Simulation summary

Zr₂Zn₁₅Al₂ in #166 was studied in r²SCAN, where its principal component of the electric field gradient at the zirconium site equals 1.91 ×10²¹ V/m², its quadrupole asymmetry parameter for zirconium equals 0.00, its size of the Zr NMR quadrupolar coupling C_Q equals 8.14 MHz, its highest NQR transition frequency for Zr equals 2.44 MHz, its principal component of the electric field gradient at the aluminum site equals -1.88 ×10²¹ V/m² and its quadrupole asymmetry parameter for aluminum equals 0.00.

VO₂ (vanadium dioxide) in #62 was studied in HSE, where its magnitude of the largest V magnetic moment within atomic spheres equals 0.79 μB.

Pb4La2O7 in P-1 was studied in r2SCAN+rVV10, where its 11 component of the elastic stiffness tensor in Voigt notation equals 83.1 GPa, its 12 component of the elastic stiffness tensor in Voigt notation equals 22.4 GPa, its 13 component of the elastic stiffness tensor in Voigt notation equals 10.9 GPa, its 22 component of the elastic stiffness tensor in Voigt notation equals 98.6 GPa, its 23 component of the elastic stiffness tensor in Voigt notation equals 15.9 GPa and its 33 component of the elastic stiffness tensor in Voigt notation equals 46.4 GPa.

Within r²SCAN, YTiNbO6 in P21/c is found to have an electron effective mass m* of 5.40 mₑ.

TmCdInCl₆ in #163 was studied in r2SCAN+rVV10, where its atomic volume equals 30 A^3/atom.

BaTiIrO₆ in #149 was studied in r²SCAN, where its K_0 equals 98 GPa.

CoZnAs in P4/nmm was studied in r²SCAN, where its atomic volume equals 14 A^3/atom.

Within r²SCAN, NbO (niobium monoxide) in #221 (remark: metallic, and in good metals electrons carry most of the heat) is found to have a carrier thermal conductivity at 300 K according to the Wiedemann–Franz law of 40 W m-1 K-1, a bulk/shear modulus ratio of 1.65, a v_l of 8.07 km s⁻¹, a transverse sound velocity of 4.67 km s⁻¹, an average acoustic velocity of 5.19 km s⁻¹, a θ_Debye of 665 K and a minimum lattice thermal conductivity κ_min of 1.8 W m-1 K-1. When it is measured, the Debye temperature is 657 K (ordered defect NaCl, calorimetric, extrapolated to 0 K).

K₂NaPaTe₄ in #10 was studied in r2SCAN+rVV10, where its electron effective mass m* equals 9.80 mₑ.

SrNb(BO₃)₂ in #2 was studied in r2SCAN shifted to the HSE06 gap, where its long-wavelength index of refraction equals 1.83, its ε_∞ equals 3.37, its RI at 589 nm equals 2.04, its long-wavelength birefringence equals 0.141, its 589 nm birefringence equals 0.462 and its photon energy hν at the 1 per micron onset of direct absorption equals 2.07 eV.

Ba₂Rh₄SnSb₃ in #115 was studied in r²SCAN, where its magnetic moment equals 0.0 μB per atom.

La₂PtCu₃Ga₄ in #115 was studied in r²SCAN, where its unscreened Drude plasma frequency ħω_p equals 4.38 eV, its smallest principal value of unscreened ħω_p equals 3.28 eV, its energy of the lowest plasmon mode equals 13.40 eV, its −Re(ε)/Im(ε) at a wavelength of 633 nm equals 0.46, its solar energy absorption of an opaque layer equals 36 % and its visible light transmittance of a 10 nm film equals 32 %.

Within r²SCAN, La₂Ni₂Ge₃ in #63 is found to have an absorption cross section per unit volume of a small sphere in water from 400 to 700 nm of 14 μm²/μm³ and an absorption cross section per unit volume of a small sphere in water from 700 to 1350 nm of 5.2 μm²/μm³.

Within r²SCAN, La₃Ag₂In₇ in #166 is found to have an unscreened Drude plasma frequency ħω_p of 3.31 eV, a smallest principal value of unscreened ħω_p of 2.96 eV, an energy of the lowest plasmon mode of 11.36 eV, a −Re(ε)/Im(ε) at a wavelength of 633 nm of 0.11, a solar energy absorption of an opaque layer of 38 % and a visible light transmittance of a 10 nm film of 17 %.

Within r²SCAN, Zr₃PdZn₂ in #99 is found to have a Fermi-level density of states of 0.69 per eV per atom.

Zr₂Ir₂Au in #127 was studied in r²SCAN, where its formation energy per atom equals -0.8 eV/atom.